Formula, System, Method, Remark, "q(E_F = E_VBM), a-InGa₃Zn₂O₈ [e]", Stable charge state with the Fermi level at the conduction band minimum of a-InGa₃Zn₂O₈ [e]
W substituting for Hf near the a-HfO₂/a-InGa₃Zn₂O₈ interface, "6-coordinated site (all O) in amorphous HfO₂, 0.6 Å away from interface 2", TASK, one site in one model; shallow levels aren't counted, 2, 1
O vacancy near the amorphous Al₂O₃/amorphous InGa₃Zn₂O₈ interface, "z = 4.9 Å into amorphous InGa₃Zn₂O₈, with z = 0 at interface 1", TASK, one site in one model; shallow levels aren't counted; a lower structure may be missing, 2, 0.00